Computed values

At the r2SCAN meta-GGA level, cubic FeCoIrGa [F4̄3m, cubic] shows a magnetization M of 1.2 μB/atom.
According to r2SCAN meta-GGA, orthorhombic CsSnF₃ [Pnma, orthorhombic] has a density of 4.58 g/cm³, a ΔE vs. competing phases of 10 meV per atom and an E_coh of 4.02 eV/atom.
According to r2SCAN meta-GGA, tetragonal Fe₂Co₄GaSi [I4₁/amd, tetragonal] has a magnetization M of 1.4 μB/atom.
At the r2SCAN+rVV10 level, rhombohedral Rb₃U₂Cl₉ [R3̄c, rhombohedral] shows a site magnetic moment (max.) of 2.60 μ_B, a magnetic polarization J of 0.00 T and an energy change from FM to the most stable non-FM ordering of -2 meV per magnetic atom.
According to r2SCAN+U, monoclinic CaNi(SeO₃)₂ [C2/c, monoclinic] has an atomic volume of 15 Å3/atom.
According to PBEsol+DMFT at 600 K, SrFe2N3 [Cmc21] (double counting: following, kelvin: 600) has a share of the density of states projected onto magnetic ions at the poorer gap edge in dynamical mean-field theory (0 if there is no gap or a wide band sets it) of 0.0 %.
At the r2SCAN+U level, monoclinic Ca₂CrSbO₆ [P2₁/c, monoclinic] shows an atomic volume of 11 Å3/atom.
According to r2SCAN meta-GGA, Ta5Os3C [P63/mcm] has an E_form of -0.3 eV/atom.
At the r2SCAN+rVV10 level, cubic CuFe₂O₄ (remark: the magnetic order is undecided) shows a site magnetic moment (max.) of 3.82 μ_B, a magnetic polarization J of 0.16 T, a modulus of the electron spin polarization P(E_F) of 80 % and an energy change from FM to the most stable non-FM ordering of -32 meV per magnetic atom. When CuFe2O4 (Fd-3m) is measured, the saturation magnetisation is 0.17 T (spinel, 293 K).
At the r2SCAN meta-GGA level, rhombohedral Li₂NiGa₂ [R3̄m, rhombohedral] shows an E_form of -0.4 eV/atom.
According to HSE06 hybrid DFT, cubic Pb₂MgTeO₆ has a calculated VBM–CBM gap of 4.1 eV.
According to r2SCAN meta-GGA, cubic Ti₄C₃N [Pm3̄m, cubic] has an elastic shear modulus of 210 GPa and a Young modulus of 503 GPa.
According to DFT (PBE), tetragonal BaMg₂FeTe₄I [I4/mcm, tetragonal] has a calculated smallest direct gap of 0.15 eV.
At the HSE06 hybrid DFT level, AgNiF3 [Cmcm] shows a calculated VBM–CBM gap of 3.7 eV.
At the r2SCAN+U level, tetragonal CsCrCl₃ [I4/mcm, tetragonal] shows a site magnetic moment (max.) of 3.48 μ_B, a magnetic polarization J of 0.35 T and an energy change from FM to the most stable non-FM ordering of 1 meV per magnetic atom. As measured, CsCrCl3 (phase not stated) has an ordered moment of 3.2 μB (for Cr, neutron diffraction).
At the r2SCAN meta-GGA level, tetragonal NaMnAlAs₂ [I4̄m2, tetragonal] shows an atomic volume of 22 Å3/atom.
According to r2SCAN+U, CaV2O4 [Fddd] has a magnetization M of 0.0 μB/atom.
At the r2SCAN meta-GGA level, Ho5In3 [I4/mcm] shows an E_form of -0.5 eV/atom.
According to DFT (PBE), thortveitite-type In₂Si₂O₇ has a density of 4.84 g/cm³, a ΔE vs. competing phases of 5 meV per atom and an E_coh of 5.46 eV/atom. When it is measured, the density is 5112 kg/m³.
According to r2SCAN+rVV10, AuTe2Br [Cmcm] has a density of 7.67 g/cm³, a ΔE vs. competing phases of 50 meV per atom and an E_coh of 2.75 eV/atom.
At the r2SCAN+U level, rhombohedral ZnNiF₆ [R3̄, rhombohedral] shows an atomic volume of 11 Å3/atom.
According to DD-r2SCANH with spin-orbit coupling, cubic Ba₂YPaO₆ [Fm3̄m, cubic] has a smallest vertical gap relative to the band gap E_g, both from DD-r2SCANH of 0.05 eV.
At the PET-MAD corrected by r2SCAN, by classical dynamics level, BeV2O6 [P43212] shows a linear expansion coefficient α_L averaged over 300–800 K of 18.8 ppm/°C.
At the HSE06 hybrid DFT level, Ba2MgWN4 [I-4] shows a calculated smallest direct gap of 3.24 eV and a density of 6.39 g/cm³.